Computed values

Calculations on GaAuSTe in R3m, No. 160 (on the lattice of InGaSTe) with r2SCAN+rVV10 yield a density of states within about 0.2 eV of the Fermi level of 0.461 states/eV per atom and a mean Fermi velocity of 4.623 10⁵ m/s.

Calculations on HfAg3F7 in Cm, No. 8 with SevenNet-0 (machine-learned potential) yield an energy of formation of -2.25 eV per atom.